DFT results

monoclinic hafnium dioxide, Ti–Li defect pair (Ti_Hf–Li_i), N↑ − N↓ equivalent to 1 μB at q = 0 and 2 μB at q = -1 | r2SCAN (remark: such values missed their lab check) | relaxation energy (charge 0, from the geometry of charge -1): 0.77 eV | Huang Rhys factor (charge 0, from the geometry of charge -1): 14 | effective phonon energy (charge 0, along the 0/-1 configuration coordinate): 45 meV | effective phonon energy (charge -1, along the 0/-1 configuration coordinate): 40 meV
monoclinic zirconium oxide (P2_1/c, monoclinic), Pd atom occupying a Zr lattice site (Pd_Zr), N↑ − N↓ equivalent to 1 μB at q = +1 and 0 μB at q = 0 | r2SCAN (remark: the same atoms are lower as another defect; from an extrapolated curve; such values missed their lab check) | relaxation energy (charge +1, from the geometry of charge 0): 0.71 eV | Huang Rhys factor (charge +1, from the geometry of charge 0): 18
MgO (magnesia), native O interstitial (O_i), N↑ − N↓ equivalent to 1 μB at q = +1 and 0 μB at q = 0 | HSE06 (remark: from an extrapolated curve; such values missed their lab check) | relaxation energy (charge +1, from the geometry of charge 0): 1.09 eV | Huang Rhys factor (charge +1, from the geometry of charge 0): 19
theta-aluminium oxide, Al-site vacancy (V_Al), 4-coordinate Al site, mean Al–O bond length 1.77 Å, spin-only moments 2 μB (charge -1) and 1 μB (charge -2), charge -2 in a higher-lying local minimum | HSE06 (remark: such values missed their lab check) | relaxation energy (charge -1, from the geometry of charge -2): 1.38 eV | Huang Rhys factor (charge -1, from the geometry of charge -2): 20 | effective phonon energy (charge -1, along the -1/-2 configuration coordinate): 60 meV | relaxation energy (charge -2, from the geometry of charge -1): 1.28 eV | Huang Rhys factor (charge -2, from the geometry of charge -1): 18 | effective phonon energy (charge -2, along the -1/-2 configuration coordinate): 65 meV
4H-carborundum (P6_3mc, hexagonal), Si–H defect pair (Si_C–H_i), C k-site, spin moment 0 μB at q = +1, 1 μB at q = 0, not the ground-state structure at q = 0 but a metastable one | HSE06 (remark: one charge is never the lowest (negative U); such values missed their lab check) | relaxation energy (charge +1, from the geometry of charge 0): 0.74 eV | Huang Rhys factor (charge +1, from the geometry of charge 0): 8.2 | effective phonon energy (charge +1, along the +1/0 configuration coordinate): 87 meV | relaxation energy (charge 0, from the geometry of charge +1): 0.55 eV | Huang Rhys factor (charge 0, from the geometry of charge +1): 8.0 | effective phonon energy (charge 0, along the +1/0 configuration coordinate): 64 meV
wurtzite AlN (P63mc), Tc on Al's site, net spin 2 μB at charge +2 and 1 μB at charge +1 | r2SCAN (remark: such values missed their lab check) | relaxation energy (charge +2, from the geometry of charge +1): 0.66 eV | Huang Rhys factor (charge +2, from the geometry of charge +1): 13 | effective phonon energy (charge +2, along the +2/+1 configuration coordinate): 40 meV | relaxation energy (charge +1, from the geometry of charge +2): 0.66 eV | Huang Rhys factor (charge +1, from the geometry of charge +2): 13 | effective phonon energy (charge +1, along the +2/+1 configuration coordinate): 40 meV
β-Ga2O3 (C2/m), P on O's site, on the O site with 4 Ga neighbours at a mean 2.01 Å, and after taking an electron on the O site with 3 Ga neighbours at a mean 1.87 Å, net spin 0 μB at charge +7 and 1 μB at charge +6 | HISS (remark: it has rearranged away from the named sites; the same atoms are lower as another defect; one charge is never the lowest (negative U); an unsure charge correction; from an extrapolated curve; such values missed their lab check) | relaxation energy (charge +6, from the geometry of charge +7): 2.88 eV
β-trisilicon tetranitride (P6_3/m, hexagonal), Al–C defect pair (Al_Si–C_Si), spin magnetic moments of 1 and 0 μB in charge states 0 and -1, respectively, metastable in charge state 0 | DD-r²SCAN (remark: such values missed their lab check) | relaxation energy (charge 0, from the geometry of charge -1): 0.88 eV | Huang Rhys factor (charge 0, from the geometry of charge -1): 12 | effective phonon energy (charge 0, along the 0/-1 configuration coordinate): 64 meV | relaxation energy (charge -1, from the geometry of charge 0): 1.03 eV | Huang Rhys factor (charge -1, from the geometry of charge 0): 13 | effective phonon energy (charge -1, along the 0/-1 configuration coordinate): 74 meV
alpha-quartz silicon dioxide (P3_221, trigonal), Zr–H defect pair (Zr_Si–H_i), spin magnetic moments of 1 and 0 μB in charge states 0 and -1, respectively, metastable in charge state 0 | r2SCAN (remark: one charge is never the lowest (negative U); such values missed their lab check) | relaxation energy (charge 0, from the geometry of charge -1): 1.93 eV | relaxation energy (charge -1, from the geometry of charge 0): 2.84 eV
GaAs (gallium(III) arsenide), Be–vacancy defect pair (Be_Ga–V_Ga), spin magnetic moments of 0 and 1 μB in charge states 0 and -1, respectively, metastable in charge state -1 | DD-r²SCAN (remark: the same atoms are lower as another defect; the spin is unsure; may be a broken-symmetry spin state; from an extrapolated curve; such values missed their lab check) | relaxation energy (charge 0, from the geometry of charge -1): 0.17 eV | Huang Rhys factor (charge 0, from the geometry of charge -1): 17
InGaZnO4 (P2/m), Si on Ga's site next to Zn on Ga's site, with its cations ordered, net spin 1 μB at charge +1 and 0 μB at charge 0 | r2SCAN (remark: one charge would lose its carrier to a band; from an extrapolated curve; such values missed their lab check) | relaxation energy (charge +1, from the geometry of charge 0): 0.37 eV | Huang Rhys factor (charge +1, from the geometry of charge 0): 7.1